Simulation summary

Formula & Space group & System & Theory & Remark & Result & experiment \\
\hline
ScInAlN3 & Cm & - & PBE0 & - & calculated E_g^dir 3.941 eV & - \\
tetragonal IrLaSi3 & I4mm, No. 107 & - & DFT (PBE) & - & electronic density of states near the Fermi level (within about 0.2 eV) 0.332 states/eV per atom & - \\
löllingite (iron diarsenide) & - & in the unit cell of RuAs2 & WC & - & calculated E_gap 0.20 eV & unstrained FeAs2 (marcasite/loellingite type, Pnnm): band gap 0.2 eV (300 to 550 K, thermal gap, from slope Eg/2kT, resistivity vs temperature) \\
orthorhombic WNb & Cmmm, No. 65 & - & PET-MAD-S 1.6 (machine-learned potential) & - & Voigt–Reuss–Hill shear modulus 70.12 GPa; Hill-averaged Young's modulus 185.5 GPa; Poisson's ratio ν_H in the Hill approximation 0.323; polycrystalline longitudinal sound velocity 4.441 km/s; speed of sound (shear waves, polycrystal) 2.272 km/s; Debye temperature (elastic) 295.2 K & - \\
cuprite red copper oxide & - & (111) plane strained biaxially by +2.4% & DFT (PBEsol) & - & calculated E_gap 0.48 eV & unstrained Cu2O (cuprite, Pn-3m): band gap 2.2 eV \\
ilmenite magnesium titanium trioxide & - & - & r2SCAN+rVV10 & - & formation energy -3.30 eV atom⁻¹ & formation enthalpy -1571.8 kJ/mol (298 K) \\
tetragonal ordered Na0.5Li0.5GaTe2 & I-4, No. 82 & - & HSE06 hybrid DFT & - & calculated E_gap 2.46 eV & - \\
orthorhombic HfGeTa2O8 & Pmm2, No. 25 & - & optB88-vdW & - & calculated E_g^dir 1.325 eV & - \\
monoclinic ordered In0.25Ga0.75N & Pm, No. 6 & - & DFT (PBE) & - & volume 12.8 Å^3/atom & - \\
trigonal MoNbSe3S & P3m1, No. 156 & (0001) plane strained biaxially by +3% & DFT-LDA & doubtful: it includes the strain energy of another functional's geometry & strain-induced change in total energy 38.68 meV atom⁻¹ & - \\
rhombohedral ordered PtSi0.25Ge0.75 & R3, No. 146 & in the unit cell of Ni4SiGe3 & r2SCAN+rVV10 & - & density of states at the Fermi level 0.215 states/eV per atom & - \\
trigonal PdCo2 & P-3m1, No. 164 & (0001) plane strained biaxially by -3% & DFT (PBEsol) & - & lowest ω_opt(Γ) (< 0 if imaginary) 96.88 1/cm & - \\